| Compound | Method | Remark | Bond dissociation energy (BDE) at 0 K [eV] |
|---|---|---|---|
| gas-phase dissociation MoMeCl3 → MoMeCl2 + Cl | PBE0-D3(BJ)//ωB97X-D3(BJ) | not checked against measurements | 3.76 |
| dissociation of gaseous W(CO)(NH3) into W(CO) and NH3 | ωB97M-V//ωB97X-D3(BJ) | not checked against measurements; a ground state's spin is unsure | 1.65 |
| gas-phase dissociation HfCp(OH) → HfCp + OH | r2SCAN-D4//ωB97X-D3(BJ) | not checked against measurements | 5.71 |
| gas-phase dissociation InMe(NEtMe) → InMe + NEtMe | B2GP-PLYP-D3(BJ)//ωB97X-D3(BJ) | not checked against measurements | 1.07 |
| dissociation of gaseous RuF(CO) into RuF and CO | ωB97M-V//ωB97X-D3(BJ) | not checked against measurements; unsure, as CCSD(T) disagrees | 1.67 |
| the gas-phase dissociation MoOCl(OH) → MoO(OH) + Cl | r2SCAN-D4//ωB97X-D3(BJ) | not checked against measurements | 4.36 |
| the gas-phase dissociation SiH2(SMe) → SiH(SMe) + H | ωB97M-V//ωB97X-D3(BJ) | not checked against measurements | 2.12 |
| the gas-phase dissociation MoOCl(NH2) → MoO(NH2) + Cl | ωB97M-V//ωB97X-D3(BJ) | not checked against measurements; a ground state's spin is unsure | 4.45 |
| unimolecular decomposition of LaCl2(NCO)(g) to LaCl(NCO)(g) and Cl(g) | ωB97M-V//ωB97X-D3(BJ) | not checked against measurements | 5.41 |
| gas-phase dissociation GeH2Et → GeH2 + C2H5 | CCSD(T)//ωB97X-D3(BJ) | not checked against measurements | 2.01 |
| dissociation of gaseous SnH2(NH2) into SnH2 and NH2 | B2GP-PLYP-D3(BJ)//ωB97X-D3(BJ) | not checked against measurements | 2.05 |
| dissociation of gaseous Rh(C2H4)2 into Rh(C2H4) and C2H4 | CCSD(T)//ωB97X-D3(BJ) | not checked against measurements | 1.45 |